Computed values

Q: What does HSE06 give for double perovskite NaLa<sub>2</sub>TaO<sub>6</sub> (uniaxial strain ε = +1% along [100])?
A: The theoretical band gap is 5.70 eV.

Task: estimate the HSE06 result for CsSbTe<sub>2</sub> [No. 160].
Answer: theoretical band gap 1.12 eV

Task: estimate the HSE06 result for V<sub>8</sub>Pd [No. 139] (external pressure of 4.5 GPa).
Answer: theoretical band gap 0.00 eV

Task: estimate the revTPSS result for InTaO<sub>4</sub> [No. 65] (using the GaTaO<sub>4</sub> cell parameters).
Answer: theoretical band gap 2.88 eV